First-principles data

MgN5O2P3Sr (P21/c, No. 14) by r2SCAN => vibrational free energy (50 K) 101 meV/atom, vibrational free energy (100 K) 100 meV/atom, vibrational free energy (200 K) 94 meV/atom, vibrational free energy (298 K) 82 meV/atom, vibrational free energy (600 K) 18 meV/atom, vibrational free energy (1000 K) -118 meV/atom
barium gallium fluoride BaGaF5 (P212121, No. 19) by r2SCAN => powder d 0.09 pm/V, largest d with pump and harmonic polarised alike 0.12 pm/V, Miller ratio 0.036 pm/V
PrHo3S6 (P21/m), at 600 K by r2SCAN => lattice thermal conductivity (a) 1.4 W/(m K), lattice thermal conductivity (b) 2.2 W/(m K), lattice thermal conductivity (c) 1.8 W/(m K)
Hf3N2O3 (Cm, No. 8), free holes by HSE06+SOC => Seebeck coefficient at 300 K (doping 1e+18 per cm³) 643 μV/K, Seebeck coefficient at 300 K (doping 1e+19 per cm³) 445 μV/K, Seebeck coefficient at 300 K (doping 1e+20 per cm³) 256 μV/K, Seebeck coefficient at 300 K (doping 1e+21 per cm³) 102 μV/K
Ge4O9Sr (P321, No. 150) by r2SCAN => largest longitudinal e 0.01 C/m², largest longitudinal d 0.0 pC/N, largest shear d 2.1 pC/N, size of hydrostatic d 0.0 pC/N, largest longitudinal g 0.1 mV m/N, largest thickness coupling k2 0.0 %
wurtzite AlN, at 300 K by r2SCAN => lattice thermal conductivity 340 W/(m K), isotopically pure lattice thermal conductivity 340 W/(m K), lattice thermal conductivity in 100 nm grains 100 W/(m K), lattice thermal diffusivity 140 mm²/s, isochoric heat capacity 2.39 MJ/(m³ K), heat capacity weighted anharmonic linewidth percent of frequency 0.19; vs experiment: thermal conductivity 170 W/(m K) (manufacturer's data)
MnC4H4O4·4H2O (P-1, No. 2) by r²SCAN+U+rVV10 (remark: without LO-TO splitting) => top optical phonon 3477 cm-1
Y3CuSnS7 (P63) by r2SCAN (remark: without LO-TO splitting) => top optical phonon 388 cm-1
copper uranium oxide CuU3O10 (P-1, No. 2) by r2SCAN => net moment 0.00 μB/atom
cesium sodium selenide CsNaSe (P4/nmm, No. 129), conduction electrons by r²SCAN+SOC => Seebeck coefficient at 900 K (doping 1e+18 per cm³) -525 μV/K, Seebeck coefficient at 900 K (doping 1e+19 per cm³) -333 μV/K, Seebeck coefficient at 900 K (doping 1e+20 per cm³) -179 μV/K
cubic La2O3 (Ia-3) by r2SCAN => electronic permittivity 3.99, ionic permittivity 13.3, refractive index 2.00, birefringence 0.000, reflectance below the gap 0.111, electronic polarisability 11.0 Å³ per formula unit; vs experiment: La2O3 (P-3m1): electronic permittivity 4 (from refractive index squared), refractive index 2.03 (at 589 nm)
chromium tantalum oxide CrTaO4 (I41md, No. 109) by r²SCAN+U => volume 10.9 Å³/atom
LiMgPO4 (Pnma), at 300 K by r2SCAN => frequency below which heat is carried in 100 nm grains (50%) 115 cm-1, frequency below which heat is carried in 100 nm grains (90%) 251 cm-1
YAl3N4 (Cm) by r2SCAN (remark: signs depend on the cell's orientation) => piezoelectric strain coefficient (d11) -4.5 pC/N, piezoelectric strain coefficient (d12) 1.9 pC/N, piezoelectric strain coefficient (d13) 1.7 pC/N, piezoelectric strain coefficient (d15) -24.0 pC/N, piezoelectric strain coefficient (d24) 14.4 pC/N, piezoelectric strain coefficient (d26) 2.8 pC/N
wurtzite BeS (P63mc), at 300 K by r2SCAN => cubic forces at classical thermal displacements percent of harmonic 15, four phonon percent of heat carrying phonons scattering 4, tunnelling percent of conductivity 0.00
AgMn(PO4)2 (C2/m) by r²SCAN+U and HSE06 => highest polar longitudinal frequency 1159 cm-1